{"compound": "cubic C1 In2 N1 Sc6", "space_group": "#225", "method": "r2SCAN", "B0 [GPa]": 109}
{"compound": "3C-SiC", "space_group": "#216", "system": "indium dopant on a silicon site, substituted fraction x = 1/16", "method": "PBEsol", "unit-cell parameter a [Å]": 4.398, "mean distance between the dopant and its 4 nearest neighbours [Å]": 2.134, "volume change per atom [%]": 3.001}
{"compound": "NiB", "space_group": "Cmcm", "system": "(001) surface, 7.5 Å film", "method": "PBE", "mean density of states in a window of roughly ±0.2 eV centred on EF [states/eV per atom]": 0.364}
{"compound": "cubic diamond (C)", "system": "(110) surface, d_slab = 6.3 Å, hydrogen termination", "method": "HSE06", "valence band maximum below the vacuum level [eV]": 3.96}
{"compound": "tetragonal Mn1 N1 Nb1", "space_group": "#109", "system": "(110) surface, 6.0 Å thick film", "method": "PBE", "net magnetic moment μ [μB/atom]": 0.71}
{"compound": "orthorhombic Ni2 Pd3 Pt1 Si3", "space_group": "#38", "system": "(010) surface, 5.3 Å thick film", "method": "PBEsol", "work function Φ [eV]": 4.74}
{"compound": "monoclinic Mo1 Si6 W2", "space_group": "#12", "system": "(110) surface, 8.5 Å thick film", "method": "revPBE", "remark": "doubtful: it includes the strain energy of another functional's geometry", "surface energy σ [J/m^2]": 2.20}
{"compound": "Ti2N2O", "space_group": "Cmc21", "system": "(010) surface, 6.0 Å film", "method": "LDA", "valence band maximum below the vacuum level [eV]": 5.05}
{"compound": "orthorhombic Mg2 O4 Sn1", "space_group": "#55", "system": "(100) surface, 5.2 Å thick film", "method": "PBE", "surface energy σ [J/m^2]": 1.41}
{"compound": "alpha-V2O5", "system": "2D sheet, 2 layers thick", "method": "LDA", "valence band maximum below the vacuum level [eV]": 8.96}
{"compound": "Ni4GeSi", "system": "(010) film, about 10 Å thick (on the ordered crystal's own axes)", "method": "PBEsol", "work function Φ [eV]": 4.67}
{"compound": "triclinic Ag1 Au1 K2 O4", "space_group": "#2", "method": "PBEsol", "remark": "doubtful: the gap is so narrow that the bands may be inverted", "hole effective mass (harmonic mean over directions) [m_0]": 1.450}